Simulation summary

Task: estimate the GFN1-xTB (tight binding) result for orthorhombic GaAl3As3Sb [Pmm2] (remark: without LO-TO splitting).
Answer: top zone-centre optical mode 374 cm-1